DFT results

1. Sm3Ru2In (Cmcm): rev-vdW-DF2 cell volume per atom 22.6 Å3/atom
2. In1 S3 Sb2 Se3(0001) slab (P$\bar{3}$1m, #162): r2SCAN+rVV10 work function 5.73 eV
3. Ca1 K2 Mn4 Na1 O16 Sr1 Y3 (P$\bar{1}$, #2): HSE computed band gap 2.71 eV
4. Cu31 La1 O48 (R3, #146): r2SCAN+U formation energy per atom -0.56 eV per atom
5. Al3 Cu1 O6 (C2, #5): r2SCAN+U, at 300 K with vibrations finite-temperature volume V at 300 K (r²SCAN+U, vibrations included) 8.85 Å3/atom
6. Be2 Br4 S2 Si1 (Fdd2, #43), substitutional Al impurity at the Si site ($\mathrm{Al_{Si}}$): r2SCAN+rVV10, against HSE06's band edges depth ΔE of the deepest defect level from the closer of E$_c$ and E$_v$ 1.59 eV, acceptor ionization energy ΔE$_A$ from the valence band edge 1.59 eV, classical carrier capture barrier ΔE$_b$ 1.59 eV, peak position of the acceptor luminescence band 2.31 eV
7. Cu2 Si2 Ti1 (I4/mmm, #139): r²SCAN modulus of elasticity in shear 58 GPa, elastic modulus (E) 153 GPa
8. C1 N6 Ti4(101) slab (Immm, #71): r²SCAN work function 3.87 eV
9. Al2 N4 W1 (R$\bar{3}$, #148), interstitial H ($\mathrm{H_{i}}$): the study of a defect in HSE06 (with r2SCAN+rVV10's lattice and size correction) interstitial H donor level below the CBM (HSE06) 0.78 eV, HSE06 defect acceptor level above the VBM 3.29 eV, ionisation energy of the defect's deepest level with respect to the nearer band edge (HSE06) 0.78 eV, HSE06 defect formation energy of interstitial hydrogen in the +1 charge state (Fermi level at the VBM, H$_2$ gas reservoir) -1.29 eV
10. Au1 Ga1 O2 (R$\bar{3}$m, #166): HSE computed band gap 1.05 eV
11. Co1 Na1 O4 Ti1 (P$\bar{1}$, #2): HSE computed band gap 3.97 eV
12. B6 Nd2 Re3(11$\bar{1}$) slab (C2/c, #15): r²SCAN surface formation energy 1.88 J/m2
13. Ru2 Ta1 Zr1(111) slab (Fm$\bar{3}$m, #225): r2SCAN+rVV10 surface formation energy 2.69 J/m2
14. Rh2Mo3O12 (Cmmm): r2SCAN+U (remark: the magnetic order is undecided) magnetic moment 0.01 μ_B/atom
15. InSnF5 (P2/c): derived from HSE06, and from the study of self-trapping (r2SCAN+rVV10, with the carrier's self-interaction removed), with any spin-orbit correction computed band gap (including any spin-orbit correction) minus the self-trapped hole level depth 1.64 eV
16. O2 Sn1 Sr1 (Pmmn, #59): derived from HSE06, and from the study of doping limits (r2SCAN+rVV10, against HSE06's band edges) energy difference between the n-type and p-type doping limits 1.16 eV
17. S1 Se1 Ta6 (P4mm, #99): r2SCAN+D4 magnetic moment 0.00 μ_B/atom
18. Al4 Co5 Si1 (P4/mmm, #123): r²SCAN formation energy per atom -0.52 eV per atom
19. Al7 Cu24 Sn1 (Fm$\bar{3}$m, #225), Sn at infinite dilution: GGA-PBEsol dopant heat of solution ΔH$_{sol}$ 0.43 eV, dopant solution energy at the solubility limit 0.46 eV, impurity relaxation volume Ω$_{rel}$ 7.6 Å^3, solute-vacancy binding energy 0.08 eV
20. Pd2Te3S (P63mc): r2SCAN+rVV10 cell volume per atom 22.9 Å3/atom
21. Co7 Hg2 La1 (R3m, #160): r²SCAN magnetic moment 1.23 μ_B/atom
22. Al1 Cu16 La15 O48 (Cm, #8): r2SCAN+U largest atomic magnetic moment 0.81 μ_B, magnetic polarization J 0.00 T
23. Ba1 O7 Sr2 Ti2 (I4/mmm, #139): HSE cell volume per atom 13.2 Å3/atom
24. Ca1 N4 Th4 (P2/m, #10): r²SCAN B$_0$ 118 GPa